DFT results

Q: What does HSE06 give for Ga2MgN4Sn (space group No. 6)?
A: The cell parameter a is 5.333 angstrom, the cell length b is 3.292 angstrom and the lattice parameter c is 5.729 angstrom.

Q: What does r2SCAN give for AlLa5Zn4 (space group No. 123)?
A: The cell parameter a is 3.749 angstrom, the lattice parameter c is 19.02 angstrom, the crystal density is 6.108 g/cm³, the mean nearest-neighbor separation is 3.258 angstrom and the shortest interatomic contact is 3.249 angstrom.